{"compound": "the reaction CH2CHCCH2* + O* → CH2CCHCH* + OH* on Ru(10-15)", "method": "r2SCAN+rVV10//rev-vdW-DF2", "remark": "the same calculation in rev-vdW-DF2 missed its lab check", "E_act vs. separately adsorbed reactants [eV]": 1.56}